Relaxed structures from a DFT study of As on N's site at the threading edge (a-type) dislocation in GaN (P63mc)

They can include metastable forms and reference structures, such as a clean host or a free molecule. Learned potentials proposed many of the starting structures, and made any amorphous part.

The defect in the dipole's cell (AsGa340N339), relaxed in r2SCAN:
680
Lattice="27.1075 0 -0.0001 1.6682 27.6389 -0.0003 0 0 10.3674" pbc="T T T"
Ga 26.233 0.379 0.001
Ga 2.531 0.567 0.002
Ga 5.92 0.717 0.001
Ga 9.275 0.707 0
Ga 4.146 3.312 -0.001
Ga 7.608 3.478 0
Ga 25.655 16.912 0
Ga 1.522 17.171 0
Ga 4.558 17.339 0
Ga 7.633 17.404 -0.001
Ga 27.004 19.885 0.002
Ga 2.959 20.058 0.004
Ga 6.067 20.154 0.002
Ga 9.19 20.169 0
Ga 28.281 22.72 0.004
Ga 4.398 22.856 0.002
Ga 7.617 22.919 0.001
Ga 10.829 22.899 -0.001
Ga 26.319 25.278 0.004
Ga 2.606 25.473 0.003
Ga 5.947 25.609 0.001
Ga 9.25 25.648 0
N 18.035 8.447 1.945
N 21.156 8.394 1.946
N 24.286 8.428 1.946
N 14.945 8.581 1.944
N 27.396 8.551 1.945
N 3.326 8.764 1.937
N 11.926 8.79 1.934
N 6.15 9.166 1.888
N 9.108 9.183 1.885
N 19.639 11.212 1.937
N 22.696 11.193 1.938
N 16.608 11.338 1.938
N 25.743 11.29 1.939
N 1.642 11.487 1.937
N 13.614 11.533 1.935
N 4.576 11.792 1.922
N 10.683 11.816 1.92
N 7.628 11.925 1.916
N 21.175 13.975 1.927
N 24.19 14.03 1.931
N 18.17 14.091 1.93
N 27.185 14.217 1.936
N 15.185 14.288 1.934
N 3.047 14.478 1.934
N 12.214 14.516 1.932
N 6.089 14.631 1.931
N 9.171 14.643 1.93
N 19.71 16.819 1.91
N 22.663 16.758 1.909
N 25.643 16.934 1.933
N 16.738 17.032 1.929
N 1.508 17.192 1.94
N 13.754 17.248 1.937
N 4.549 17.354 1.94
N 7.631 17.416 1.939
N 10.712 17.38 1.938
N 21.205 19.618 1.916
N 24.071 19.625 1.915
N 18.324 19.74 1.902
N 27.01 19.902 1.94
N 15.354 19.977 1.937
N 2.96 20.068 1.945
N 12.294 20.113 1.942
N 6.066 20.16 1.945
N 9.188 20.175 1.945
N 25.052 22.519 1.949
N 17.266 22.609 1.936
N 14.035 22.796 1.948
N 19.456 0.127 1.967
N 22.817 0.161 1.963
N 16.07 0.273 1.96
N 26.232 0.345 1.964
N 2.53 0.534 1.965
N 12.665 0.498 1.964
N 5.92 0.697 1.969
N 9.276 0.687 1.969
N 17.827 2.909 1.96
N 21.132 2.867 1.96
N 24.454 2.926 1.961
N 0.728 3.081 1.962
N 14.475 3.056 1.961
N 4.146 3.277 1.967
N 11.066 3.27 1.966
N 7.608 3.467 1.981
N 19.521 5.626 1.955
N 22.767 5.624 1.955
N 16.264 5.707 1.956
N 26.041 5.702 1.957
N 2.264 5.863 1.962
N 12.955 5.869 1.96
N 5.688 6.131 1.973
N 9.541 6.148 1.971
N 28.284 22.715 1.954
N 4.399 22.849 1.954
N 7.616 22.913 1.953
N 10.826 22.895 1.952
N 22.822 25.003 1.962
N 19.349 25.101 1.951
N 26.325 25.251 1.967
N 2.609 25.446 1.962
N 15.906 25.372 1.961
N 5.947 25.589 1.961
N 9.25 25.632 1.961
N 12.554 25.559 1.96
Ga 19.471 1.997 2.589
Ga 22.803 2.021 2.589
Ga 16.119 2.129 2.588
Ga 26.18 2.179 2.593
Ga 12.725 2.339 2.593
Ga 2.477 2.368 2.596
Ga 9.305 2.543 2.598
Ga 5.905 2.55 2.599
Ga 21.142 4.717 2.589
Ga 17.873 4.76 2.588
Ga 24.42 4.772 2.59
Ga 0.637 4.914 2.592
Ga 14.57 4.898 2.588
Ga 4.032 5.108 2.598
Ga 11.186 5.108 2.595
Ga 7.606 5.328 2.634
Ga 19.578 7.472 2.59
Ga 22.732 7.468 2.59
Ga 25.883 7.542 2.592
Ga 16.442 7.551 2.59
Ga 1.895 7.684 2.594
Ga 13.345 7.695 2.591
Ga 4.922 7.891 2.594
Ga 10.334 7.905 2.591
Ga 21.163 10.232 2.589
Ga 18.086 10.287 2.589
Ga 24.248 10.266 2.591
Ga 15.046 10.424 2.589
Ga 27.308 10.39 2.591
Ga 3.213 10.6 2.589
Ga 12.049 10.629 2.586
Ga 6.132 10.956 2.587
Ga 9.132 10.969 2.585
Ga 19.643 13.04 2.586
Ga 22.697 13.02 2.587
Ga 25.739 13.122 2.588
Ga 16.622 13.175 2.585
Ga 1.638 13.324 2.588
Ga 13.631 13.375 2.585
Ga 4.606 13.602 2.59
Ga 10.662 13.625 2.588
Ga 7.633 13.721 2.589
Ga 21.172 15.785 2.582
Ga 24.202 15.848 2.582
Ga 18.165 15.915 2.577
Ga 27.201 16.049 2.59
Ga 15.184 16.124 2.584
Ga 3.071 16.302 2.591
Ga 12.199 16.341 2.588
Ga 6.104 16.447 2.591
Ga 9.164 16.458 2.59
Ga 22.666 18.544 2.565
Ga 19.71 18.613 2.559
Ga 25.621 18.752 2.593
Ga 16.771 18.857 2.582
Ga 1.479 19.024 2.594
Ga 13.784 19.08 2.589
Ga 4.536 19.18 2.592
Ga 7.631 19.241 2.591
Ga 10.725 19.206 2.59
As 21.201 21.408 2.626
Ga 18.643 21.476 2.641
Ga 26.754 21.714 2.595
Ga 15.571 21.797 2.58
Ga 2.827 21.892 2.591
Ga 12.399 21.941 2.587
Ga 6.023 21.989 2.59
Ga 9.215 22.005 2.589
Ga 24.694 24.299 2.608
Ga 17.523 24.413 2.592
Ga 21.065 24.431 2.634
Ga 28.084 24.527 2.594
Ga 14.174 24.622 2.588
Ga 4.313 24.677 2.591
Ga 7.607 24.746 2.591
Ga 10.881 24.729 2.589
Ga 22.826 26.911 2.588
Ga 19.385 27 2.58
Ga 26.244 27.079 2.595
Ga 15.979 27.208 2.59
Ga 2.541 27.273 2.594
Ga 5.924 27.428 2.593
Ga 12.598 27.4 2.591
Ga 9.262 27.476 2.593
Ga 7.634 8.446 2.716
Ga 23.745 21.343 2.711
N 21.143 4.726 4.547
N 17.877 4.771 4.547
N 24.418 4.785 4.548
N 0.631 4.936 4.55
N 14.576 4.918 4.548
N 16.451 7.544 4.536
N 19.581 7.468 4.538
N 22.73 7.466 4.538
N 25.877 7.538 4.537
N 1.878 7.675 4.532
N 13.366 7.682 4.53
N 4.89 7.866 4.522
N 10.371 7.878 4.519
N 7.637 8.151 4.509
N 21.162 10.219 4.532
N 18.082 10.271 4.531
N 24.252 10.251 4.532
N 15.041 10.403 4.53
N 27.317 10.37 4.532
N 3.225 10.579 4.527
N 12.042 10.608 4.525
N 6.15 10.912 4.504
N 9.119 10.927 4.502
N 19.634 13.02 4.524
N 22.702 13.001 4.525
N 25.758 13.096 4.527
N 16.607 13.152 4.526
N 1.661 13.298 4.529
N 13.615 13.352 4.527
N 4.626 13.576 4.521
N 10.647 13.6 4.519
N 7.635 13.698 4.516
N 21.169 15.762 4.513
N 24.225 15.812 4.515
N 18.149 15.893 4.514
N 27.227 16.018 4.527
N 15.173 16.106 4.526
N 3.09 16.281 4.529
N 12.187 16.32 4.527
N 6.113 16.431 4.527
N 9.16 16.442 4.527
N 22.687 18.491 4.472
N 19.717 18.601 4.48
N 25.643 18.713 4.521
N 16.788 18.855 4.521
N 1.491 19.006 4.536
N 13.785 19.064 4.532
N 4.543 19.169 4.536
N 7.633 19.232 4.535
N 10.724 19.195 4.535
N 26.768 21.719 4.548
N 15.57 21.8 4.536
N 2.834 21.895 4.546
N 12.398 21.941 4.542
N 6.026 21.992 4.545
N 9.215 22.007 4.544
N 20.989 24.18 4.531
N 19.387 27.012 4.546
N 19.471 2.008 4.554
N 22.801 2.033 4.554
N 16.118 2.156 4.551
N 26.179 2.21 4.554
N 2.476 2.401 4.558
N 12.724 2.372 4.556
N 5.906 2.574 4.568
N 9.304 2.566 4.567
N 4.027 5.136 4.559
N 11.191 5.133 4.558
N 7.608 5.338 4.592
N 23.717 21.343 4.581
N 18.686 21.57 4.575
N 24.666 24.338 4.567
N 17.52 24.458 4.551
N 14.174 24.641 4.551
N 28.076 24.555 4.558
N 4.312 24.697 4.554
N 10.881 24.743 4.551
N 7.607 24.762 4.552
N 22.801 26.882 4.562
N 26.238 27.113 4.558
N 15.978 27.248 4.553
N 2.54 27.307 4.556
N 12.597 27.426 4.557
N 5.925 27.454 4.558
N 9.263 27.497 4.558
Ga 19.451 0.153 5.18
Ga 22.818 0.183 5.186
Ga 16.057 0.32 5.184
Ga 26.235 0.38 5.187
Ga 12.657 0.535 5.184
Ga 2.532 0.568 5.186
Ga 5.92 0.718 5.185
Ga 9.274 0.708 5.184
Ga 17.826 2.933 5.179
Ga 21.134 2.886 5.179
Ga 24.457 2.95 5.181
Ga 0.728 3.114 5.183
Ga 14.471 3.09 5.179
Ga 4.146 3.312 5.183
Ga 11.063 3.306 5.181
Ga 7.607 3.478 5.184
Ga 19.523 5.635 5.178
Ga 22.767 5.634 5.178
Ga 16.269 5.718 5.175
Ga 26.037 5.715 5.177
Ga 2.258 5.877 5.174
Ga 12.96 5.883 5.171
Ga 5.689 6.16 5.17
Ga 9.535 6.179 5.168
Ga 18.037 8.439 5.179
Ga 21.157 8.389 5.18
Ga 24.285 8.422 5.181
Ga 27.393 8.539 5.181
Ga 14.95 8.566 5.179
Ga 3.319 8.744 5.181
Ga 11.936 8.769 5.178
Ga 6.184 9.111 5.16
Ga 9.08 9.129 5.157
Ga 19.635 11.198 5.18
Ga 22.699 11.18 5.181
Ga 16.6 11.319 5.179
Ga 25.753 11.271 5.182
Ga 1.654 11.465 5.18
Ga 13.606 11.512 5.177
Ga 4.598 11.764 5.175
Ga 10.664 11.788 5.174
Ga 7.63 11.901 5.173
Ga 21.172 13.955 5.179
Ga 24.206 14.003 5.182
Ga 18.158 14.069 5.178
Ga 27.205 14.192 5.181
Ga 15.173 14.267 5.178
Ga 3.067 14.455 5.181
Ga 12.198 14.493 5.179
Ga 6.099 14.615 5.179
Ga 9.165 14.626 5.179
Ga 22.687 16.71 5.184
Ga 19.695 16.788 5.182
Ga 25.663 16.906 5.18
Ga 16.732 17.018 5.179
Ga 1.524 17.17 5.183
Ga 13.744 17.227 5.181
Ga 4.559 17.339 5.184
Ga 7.633 17.404 5.182
Ga 10.707 17.364 5.182
Ga 24.076 19.61 5.172
Ga 18.359 19.741 5.196
Ga 27.007 19.884 5.184
Ga 15.363 19.961 5.183
Ga 2.961 20.058 5.187
Ga 12.296 20.102 5.184
Ga 6.068 20.154 5.185
Ga 9.19 20.169 5.184
Ga 20.458 22.338 5.167
Ga 25.04 22.493 5.186
Ga 17.216 22.633 5.209
Ga 28.286 22.719 5.183
Ga 14.03 22.798 5.184
Ga 4.4 22.857 5.185
Ga 7.617 22.919 5.184
Ga 10.826 22.899 5.183
Ga 22.854 24.997 5.202
Ga 19.274 25.174 5.201
Ga 26.325 25.279 5.193
Ga 15.885 25.413 5.185
Ga 2.608 25.473 5.188
Ga 5.947 25.609 5.185
Ga 9.249 25.649 5.184
Ga 12.549 25.579 5.183
Ga 21.248 19.381 5.263
N 20.426 22.44 7.041
N 19.451 0.133 7.148
N 16.057 0.299 7.148
N 26.229 0.342 7.149
N 2.529 0.534 7.149
N 12.659 0.506 7.147
N 17.827 2.913 7.145
N 21.132 2.868 7.143
N 24.45 2.922 7.146
N 0.726 3.08 7.146
N 14.47 3.065 7.145
N 19.521 5.627 7.139
N 22.767 5.624 7.139
N 16.264 5.709 7.14
N 26.04 5.7 7.141
N 2.264 5.861 7.145
N 12.953 5.873 7.144
N 18.035 8.447 7.129
N 21.157 8.394 7.13
N 24.286 8.426 7.13
N 27.396 8.548 7.129
N 14.944 8.581 7.127
N 3.326 8.762 7.12
N 11.926 8.792 7.118
N 6.15 9.166 7.072
N 9.108 9.184 7.069
N 19.639 11.211 7.121
N 22.697 11.191 7.122
N 16.607 11.338 7.122
N 25.746 11.284 7.123
N 1.644 11.483 7.121
N 13.614 11.536 7.119
N 4.577 11.791 7.106
N 10.682 11.816 7.104
N 7.628 11.925 7.1
N 21.174 13.97 7.111
N 24.198 14.016 7.116
N 18.167 14.09 7.115
N 27.19 14.209 7.119
N 15.187 14.293 7.119
N 3.049 14.476 7.118
N 12.214 14.517 7.116
N 6.09 14.631 7.115
N 9.172 14.643 7.114
N 22.687 16.726 7.103
N 19.699 16.817 7.106
N 25.656 16.913 7.114
N 16.742 17.048 7.116
N 1.513 17.19 7.123
N 13.754 17.249 7.12
N 4.552 17.354 7.123
N 7.632 17.415 7.123
N 10.713 17.379 7.122
N 21.248 19.547 7.079
N 24.096 19.559 7.087
N 18.354 19.782 7.109
N 27.017 19.898 7.127
N 15.359 19.981 7.121
N 2.965 20.069 7.128
N 12.296 20.113 7.127
N 6.069 20.16 7.129
N 9.19 20.175 7.129
N 25.072 22.52 7.132
N 17.226 22.631 7.141
N 28.293 22.717 7.135
N 4.402 22.849 7.137
N 14.03 22.795 7.136
N 7.616 22.913 7.137
N 10.825 22.895 7.136
N 2.608 25.445 7.146
N 15.885 25.39 7.143
N 5.947 25.59 7.145
N 9.248 25.633 7.145
N 12.548 25.561 7.144
N 22.803 0.147 7.153
N 5.92 0.697 7.153
N 9.274 0.689 7.153
N 4.146 3.277 7.151
N 11.063 3.274 7.15
N 7.607 3.468 7.165
N 5.688 6.131 7.157
N 9.539 6.149 7.155
N 22.8 24.959 7.164
N 19.281 25.184 7.153
N 26.319 25.244 7.154
Ga 18.808 21.594 7.694
Ga 20.95 24.13 7.717
Ga 19.473 1.994 7.771
Ga 22.796 2.009 7.773
Ga 16.114 2.139 7.774
Ga 26.178 2.176 7.777
Ga 12.723 2.345 7.777
Ga 2.476 2.368 7.78
Ga 9.304 2.545 7.782
Ga 5.904 2.551 7.783
Ga 21.142 4.717 7.773
Ga 17.874 4.762 7.772
Ga 24.418 4.768 7.773
Ga 0.636 4.913 7.776
Ga 14.568 4.903 7.773
Ga 4.031 5.108 7.782
Ga 11.184 5.11 7.779
Ga 7.605 5.329 7.818
Ga 19.579 7.472 7.774
Ga 22.732 7.468 7.774
Ga 25.883 7.54 7.775
Ga 16.442 7.552 7.774
Ga 1.896 7.682 7.777
Ga 13.344 7.697 7.775
Ga 4.922 7.89 7.778
Ga 10.334 7.907 7.775
Ga 21.163 10.232 7.773
Ga 18.086 10.287 7.773
Ga 24.248 10.264 7.775
Ga 15.046 10.425 7.773
Ga 27.31 10.386 7.776
Ga 3.214 10.598 7.772
Ga 12.049 10.631 7.769
Ga 6.133 10.955 7.771
Ga 9.132 10.97 7.769
Ga 19.641 13.041 7.77
Ga 22.698 13.018 7.771
Ga 25.745 13.114 7.774
Ga 16.621 13.176 7.77
Ga 1.642 13.32 7.773
Ga 13.632 13.378 7.769
Ga 4.608 13.601 7.774
Ga 10.662 13.625 7.772
Ga 7.634 13.721 7.772
Ga 21.171 15.787 7.762
Ga 24.213 15.832 7.775
Ga 18.164 15.921 7.768
Ga 27.212 16.038 7.774
Ga 15.19 16.134 7.768
Ga 3.075 16.301 7.775
Ga 12.2 16.341 7.772
Ga 6.106 16.446 7.775
Ga 9.165 16.458 7.774
Ga 22.645 18.536 7.767
Ga 19.762 18.658 7.758
Ga 25.645 18.72 7.782
Ga 16.803 18.889 7.767
Ga 1.487 19.022 7.777
Ga 13.792 19.082 7.771
Ga 4.539 19.18 7.776
Ga 7.632 19.241 7.775
Ga 10.728 19.206 7.774
Ga 26.78 21.713 7.786
Ga 15.584 21.802 7.774
Ga 2.834 21.892 7.776
Ga 12.4 21.942 7.771
Ga 6.025 21.989 7.774
Ga 9.215 22.005 7.773
Ga 24.666 24.295 7.789
Ga 17.515 24.437 7.767
Ga 28.08 24.529 7.778
Ga 14.171 24.623 7.77
Ga 4.313 24.677 7.775
Ga 7.606 24.747 7.774
Ga 10.88 24.729 7.773
Ga 22.79 26.858 7.768
Ga 19.381 27.007 7.775
Ga 26.235 27.074 7.776
Ga 15.975 27.219 7.773
Ga 2.539 27.272 7.778
Ga 5.923 27.428 7.777
Ga 12.597 27.402 7.775
Ga 9.262 27.477 7.776
Ga 7.634 8.446 7.9
Ga 23.879 21.244 7.864
N 19.471 2.004 9.739
N 22.799 2.029 9.738
N 16.121 2.147 9.739
N 26.178 2.209 9.737
N 2.476 2.401 9.742
N 12.726 2.37 9.741
N 21.143 4.725 9.732
N 17.877 4.77 9.732
N 24.417 4.784 9.732
N 0.63 4.936 9.733
N 14.577 4.915 9.733
N 4.027 5.136 9.743
N 11.192 5.132 9.742
N 16.451 7.543 9.719
N 19.581 7.468 9.722
N 22.73 7.466 9.722
N 25.876 7.539 9.721
N 1.877 7.675 9.716
N 13.366 7.681 9.714
N 4.89 7.866 9.706
N 10.371 7.878 9.703
N 7.637 8.152 9.692
N 21.162 10.22 9.716
N 18.083 10.272 9.715
N 24.251 10.253 9.717
N 15.042 10.404 9.714
N 27.315 10.372 9.716
N 3.224 10.58 9.711
N 12.043 10.608 9.709
N 6.149 10.912 9.688
N 9.119 10.927 9.686
N 19.635 13.023 9.708
N 22.701 13.004 9.709
N 25.753 13.102 9.713
N 16.61 13.156 9.711
N 1.659 13.3 9.713
N 13.617 13.353 9.711
N 4.625 13.576 9.705
N 10.648 13.601 9.703
N 7.635 13.698 9.7
N 21.168 15.766 9.693
N 24.21 15.83 9.708
N 18.159 15.902 9.704
N 27.221 16.022 9.713
N 15.177 16.109 9.71
N 3.088 16.281 9.714
N 12.188 16.321 9.712
N 6.112 16.431 9.711
N 9.16 16.443 9.711
N 22.639 18.544 9.695
N 19.751 18.629 9.691
N 25.631 18.722 9.712
N 16.794 18.862 9.705
N 1.488 19.006 9.719
N 13.787 19.065 9.716
N 4.541 19.169 9.72
N 7.633 19.232 9.719
N 10.725 19.196 9.718
N 23.705 21.354 9.682
N 18.742 21.592 9.67
N 26.758 21.721 9.738
N 15.585 21.801 9.733
N 2.83 21.896 9.731
N 12.403 21.942 9.728
N 6.025 21.992 9.729
N 9.216 22.007 9.728
N 20.998 24.082 9.73
N 17.53 24.462 9.739
N 14.179 24.641 9.736
N 28.072 24.554 9.741
N 4.311 24.697 9.738
N 10.883 24.743 9.735
N 7.607 24.761 9.736
N 22.792 26.869 9.744
N 19.4 26.987 9.748
N 26.235 27.112 9.74
N 15.981 27.244 9.739
N 2.538 27.306 9.74
N 12.598 27.425 9.741
N 5.925 27.454 9.742
N 9.263 27.497 9.742
N 5.906 2.574 9.751
N 9.304 2.565 9.751
N 7.609 5.337 9.776
N 24.655 24.339 9.753
Ga 20.687 22.101 9.984
Ga 6.184 9.111 10.344
Ga 9.08 9.128 10.341
Ga 19.713 16.828 10.341
Ga 22.662 16.756 10.35
Ga 21.243 19.721 10.284
Ga 18.375 19.776 10.32
Ga 17.275 22.621 10.332
Ga 22.811 24.97 10.336
Ga 19.332 25.106 10.331
Ga 19.452 0.146 10.358
Ga 22.812 0.175 10.356
Ga 16.068 0.301 10.359
Ga 12.661 0.532 10.366
Ga 17.827 2.93 10.361
Ga 21.133 2.884 10.362
Ga 24.455 2.948 10.363
Ga 0.727 3.113 10.366
Ga 14.474 3.084 10.362
Ga 11.065 3.305 10.364
Ga 19.523 5.635 10.361
Ga 22.767 5.634 10.362
Ga 16.269 5.717 10.359
Ga 26.037 5.715 10.361
Ga 2.257 5.877 10.358
Ga 12.962 5.881 10.355
Ga 5.689 6.16 10.354
Ga 9.536 6.178 10.352
Ga 18.037 8.44 10.363
Ga 21.157 8.39 10.363
Ga 24.285 8.423 10.364
Ga 27.392 8.54 10.365
Ga 14.951 8.567 10.363
Ga 3.319 8.745 10.365
Ga 11.936 8.769 10.362
Ga 19.636 11.2 10.363
Ga 22.699 11.183 10.364
Ga 16.601 11.322 10.362
Ga 25.75 11.275 10.366
Ga 1.653 11.466 10.364
Ga 13.607 11.513 10.361
Ga 4.598 11.764 10.359
Ga 10.665 11.788 10.357
Ga 7.63 11.901 10.357
Ga 21.172 13.964 10.36
Ga 24.199 14.016 10.364
Ga 18.162 14.078 10.358
Ga 27.202 14.195 10.366
Ga 15.175 14.27 10.36
Ga 3.066 14.455 10.365
Ga 12.199 14.493 10.362
Ga 6.099 14.615 10.363
Ga 9.166 14.626 10.362
Ga 16.739 17.025 10.355
Ga 13.747 17.228 10.363
Ga 10.708 17.365 10.366
Ga 24.058 19.622 10.358
Ga 15.369 19.962 10.363
Ga 12.299 20.102 10.366
Ga 25.017 22.5 10.362
Ga 14.04 22.798 10.362
Ga 15.898 25.405 10.364
Ga 12.553 25.577 10.366
